Computed values

When the (100) surface of BPSe4 (I-4) (11.2 Å film) is calculated with WC, the calculated bandgap is 1.3 eV. When a neutral Pt-on-W antisite in WPt5 (R32) (24-atom cell, Pt-rich) is calculated with SG4 (remark: doubtful: it includes the strain energy of another functional's geometry), the defect formation enthalpy ΔHf is -0.1 eV. We ran DFT-HSE06 on substitutional Ni on the Co site in Co2 Ge2 Sc1 Zn1 (P-3m1, no. 164) (1 in 12) and found that its substitution energy is -0.8 eV. We ran TM on substitutional Ge on the Sb site in La3 O3 Sb1 (C2/m, no. 12) (25% Ge) (remark: doubtful) and found that its net spin magnetisation per cell is 0.337 μB and its largest local spin magnetic moment μ_spin is 0.063 μB. When a 2D form of I6 Na2 Tc1 (R-3, no. 148) (1 layer) is calculated with r2SCAN+rVV10, the average nearest-neighbour interatomic distance is 2.813 Å, the vertical distance between the top and bottom atoms is 3.232 Å and the a-axis length is 7.473 Å. When a neutral Ba-site vacancy in barium hexaboride (Pm-3m, no. 221) (56-atom cell) is calculated with DFT-r2SCAN, the calculated energy gap between occupied and unoccupied states is 0.000 eV. We ran DFT-HSE06 on C1 Hf2 N3 Nb2 (1 1 0) (P2/m, no. 10) (5.3 Å film) and found that its vacuum work function is 3.7 eV. We ran DFT-r2SCAN on O5 Sr3 Ti1 (I4/mcm, no. 140) and found that its a-axis length is 6.896 Å and its unit-cell edge length c is 11.45 Å. When a neutral Cd-site vacancy in Cd1 S2 Te2 Zn3 (P3m1, no. 156) (32-atom cell, from the pure elements) is calculated with r2SCAN+SOC (remark: doubtful), the defect formation enthalpy ΔHf is 3.1 eV. We ran BEEF-vdW on Ga5 In1 S8 (P2/m, no. 10) and found that its cell volume per atom is 21 Å3/atom. When Co1 Mo2 W2 (0 1 0) (Cm, no. 8) (4.7 Å film) is calculated with HISS, the magnetization M is 0.4 Bohr magnetons per atom. We ran TM on Ge2 Ni4 Sn2 Ti3 (Immm, no. 71) and found that its average DOS within approximately ±0.4 eV of the Fermi level is 0.712 states/eV per atom. We ran vdW-DF3-opt2 on Al3 As1 B1 P3 (Pmm2, no. 25) (remark: doubtful: it includes the strain energy of another functional's geometry) and found that its heat of formation is -0.4 eV per atom. When Hf1 Si4 Zr1 (P-1, no. 2) is calculated with vdW-DF2, the average DOS within approximately ±0.4 eV of the Fermi level is 0.314 states/eV per atom and the mixing enthalpy with respect to Cmcm HfSi2 and Cmcm ZrSi2 is 0.044 meV per atom. When the (001) surface of Pd6Au5In (Immm) (6.2 Å film) is calculated with r2SCAN+SOC (remark: doubtful), the average DOS within approximately ±0.2 eV of the Fermi level is 0.378 states/eV per atom. We ran PET-OMat-S (machine-learned potential) on Co1 Pd1 Sb2 (10-10) (P-3m1, no. 164) (6.8 Å film) and found that its surface energy γ is 0.8 J/m². When substitutional Ni on the Ge site in Hg2CuTi-type Mn2CoGe (1 in 8) is calculated with DFT-PBEsol (remark: doubtful: the average over energy may be far from the value at the Fermi level itself, and can even change the other way), the average DOS within approximately ±0.4 eV of the Fermi level is 0.825 states/eV per atom and the spin polarization near EF is 41.28 %. When a slab cut parallel to the (10-11) plane of Sn1 V1 (about 8 Å thick, with In for the outermost Sn) is calculated with DFT-r2SCAN (remark: doubtful), the average DOS within approximately ±0.2 eV of the Fermi level is 0.661 states/eV per atom, the spin polarization near EF is 1.04 % and the largest local spin magnetic moment μ_spin is 2.366 μB. When a neutral N-site vacancy (site 2 of 6) in Al1 In1 N6 Sc4 (Pmm2, no. 25) (48-atom cell, from the pure elements) is calculated with DFT-r2SCAN, the defect formation enthalpy ΔHf is 4.3 eV. When substitutional F on the N site (next to 2 Hf and 4 Ti) in C2 Hf1 N2 Ti7 (Pmm2, no. 25) (1 in 6) is calculated with optB88-vdW, the average DOS within approximately ±0.4 eV of the Fermi level is 0.617 states/eV per atom. When Hf1 Sb2 Sr1 (11-20) (R-3m, no. 166) (8.4 Å film) is calculated with DFT-r2SCAN, the average nearest-neighbour interatomic distance is 2.928 Å, the film thickness (nucleus to nucleus) is 6.882 Å and the closest atom–atom distance is 2.764 Å. We ran DFT-HSE06 on Cs1 F2 H4 K5 (C2/m, no. 12) and found that its cell volume per atom is 23 Å3/atom. We ran HISS on Mo1 S8 Ti1 V2 (Pmm2, no. 25) and found that its largest local spin magnetic moment μ_spin is 1.358 μB. We ran DFT (LDA) on Bi2 Ca1 O4 (0 0 1) (C2/m, no. 12) (12.2 Å film) and found that its calculated min. direct gap is 2.196 eV. We ran r2SCAN-L on a neutral Ge-on-Nb antisite in C1 Ge1 Nb1 Zr1 (P-3m1, no. 164) (32-atom cell) and found that its average DOS within approximately ±0.4 eV of the Fermi level is 0.409 states/eV per atom. We ran DFT-HSE06 on a neutral O-site vacancy (site 2 of 2) in O6 Pb1 Sc2 Zr1 (R3, no. 146) (30-atom cell) and found that its calculated widest band gap in the vicinity of the Fermi level is 2.103 eV and its calculated energy gap between occupied and unoccupied states is 1.446 eV. When Co1 Ru5 (10-10) (R32, no. 155) (5.3 Å film) is calculated with PET-OMat-S (machine-learned potential), the surface energy γ is 3.1 J/m². We ran DFT-HSE06 on N3 Sr2 Ta1 (0 0 1) (C2/c, no. 15) (12.5 Å film) and found that its calculated bandgap is 2.7 eV. We ran TM on a neutral Ta-on-Zr antisite in Se1 Ta1 Te3 Zr1 (P3m1, no. 156) (24-atom cell, from the pure elements) (remark: doubtful: it includes the strain energy of another functional's geometry) and found that its defect formation enthalpy ΔHf is 1.9 eV. When Au1 Bi1 Sr1 (11-20) (P63mc, no. 186) (12.1 Å film) is calculated with DFT-PBEsol, the calculated bandgap is 0.0 eV. We ran DFT-r2SCAN on Cu2 Hf1 Se5 Sr2 (C2/m, no. 12) and found that its closest atom–atom distance is 2.412 Å. We ran DFT-r2SCAN on In substituting for Sn (next to 2 S and 4 Se) in ZrSn3S4Se4 (Cm) (1 in 6) and found that its a-axis length is 13.11 Å, its b-axis length is 7.408 Å, its unit-cell edge length c is 7.701 Å, its average bond length at the dopant site (6 nearest neighbors) is 2.723 Å and its relative change in volume per atom is 0.131 %.